First-principles data

With DFT-PBEsol, we obtain for trigonal FeIr2 (space group P-3m1, #164) (spins 120° spiral) a calculated Eg of 0.00 eV.